First-principles data

formula	system	functional	remark	result
clean W(110)	reaction F* + SiMe3* → SiMe3F (ligand's removal by a reducing agent's fragment; following SiMe3F → SiMe3* + F*; the grafted Si is bonded to three W of the surface), 1.13 nm² simulation cell	RPBE//r²SCAN+rVV10	not checked against measurements; a higher saddle may lie on the way; other bonds change too	overall activation energy, largest rise from any state to a later one, with desorption included 0.79 eV
inward migration of S at the CoSi2(111) surface with Si termination	from the most stable adsorbed state of S to its most stable absorbed state at depth ≤ 2.58 Å, at 2.0 atoms/nm²	BEEF-vdW on rescaled rev-vdW-DF2 geometries	not checked against measurements; the thin clean slab is slightly more stable with its upper planes slid; a lower route may have been missed; the saddle leads to a state with a displaced host atom	energy barrier for the entire pathway, neglecting zero-point vibrational energy 4.46 eV
(100) HfF4	ligand transfer F* + SiHCl(CH3)2 → Cl* + SiHF(CH3)2, which hands Cl to a top Hf atom (originally bonded to 6 F), in-plane supercell area: 1.52 nm2	RPBE//r²SCAN+rVV10	r2SCAN+rVV10 missed its lab check on barriers; a more strongly bound state lies off this path	overall energy barrier, desorption included (largest energy rise from any state to any later state) 1.00 eV
hydroxylated (-111) surface of monoclinic HfO2, bearing 2.3 terminal and 2.3 bridging OH groups per square nanometre	reaction O-H* + O-Hf(NMe2)3* → (O)2Hf(NMe2)2* + HNMe2 (later ligand exchange; following O-H* + Hf(NMe2)4 → O-Hf(NMe2)3* + HNMe2; the grafted Hf is bonded to two O of the surface), 1.31 nm² simulation cell	rev-vdW-DF2//r²SCAN+rVV10	r2SCAN+rVV10 missed its lab check on barriers; the path ends above the lowest product, and the step's own rise may be far lower	overall activation energy, largest rise from any state to a later one, with desorption included 1.58 eV
outward diffusion of N at the Si-terminated ZrSi2(021) surface	axes c < a < b, the most weakly bound atom of an adsorbed layer of 9.8 N atoms/nm² (6 per cell), with the others left on the surface, from its most stable site 2.58 to 5.16 Å deep to that up to 2.58 Å deep	RPBE on rescaled rev-vdW-DF2 geometries	not checked against measurements; the layer reconstructs the surface, and other reconstructions may be lower	energy barrier for the entire pathway, neglecting zero-point vibrational energy 0.50 eV
fluorinated monoclinic ZrO2(-111), with 18.0 F per nm²	ligand transfer F* + SiCl(CH3)3 → Cl* + SiF(CH3)3, which hands Cl to a top Zr atom (originally bonded to 5 F and 3 O), 1.33 nm² cell	HSE06-D3(BJ)//r²SCAN+rVV10	r2SCAN+rVV10 missed its lab check on barriers; a lower path may exist; other bonds change too; the product has a lower form; the starting site has a lower form; the surface is metastable, as it has a lower form	overall energy barrier, desorption included (largest energy rise from any state to any later state) 1.45 eV
fluorinated wurtzite ZnO(10-10), with 11.9 F per nm²	ligand transfer F* + SiHCl(CH3)2 → Cl* + SiHF(CH3)2, which hands Cl to a top Zn atom (originally bonded to 4 F and 1 O), 1.34 nm² cell	r²SCAN+rVV10	this method missed its lab check on barriers; a lower path may exist; a more strongly bound state lies off this path; the surface is metastable, as it has a lower form	overall energy barrier, desorption included (largest energy rise from any state to any later state) 0.52 eV
H/Si(100)-(2×1) with one H at each end of every dimer	reaction Si-H* + InMe2(dmp) → Si-InMe(dmp)* + CH4 (ligand exchange on a hydrogen-ended surface; dmp = 3-dimethylaminopropyl), computational cell spanning 1.18 nm^2	rev-vdW-DF2//r²SCAN+rVV10	not checked against measurements; includes a rearrangement after desorption	overall activation energy (maximum energy increase from any state to any later state, including desorption) 1.18 eV